{"formula": "L12 Fe₃Pt", "sg": "Pm-3m, cubic", "case": "Ru on the Pt site (Ru(Pt)), site fraction 1/8", "xc": "DFT-HSE06", "remark": "doubtful: the cells may be in different spin or electronic states, so their differences needn't come from the stated change", "energy of substitution [eV]": 0.5}
{"formula": "magnesium orthogermanate", "sg": "Pbam, orthorhombic", "case": "(010) face, film 4.5 angstroms in thickness", "xc": "HSE06+BSE", "lowest direct exciton binding energy [eV]": 1.673, "E_opt (first bright exciton) [eV]": 2.869}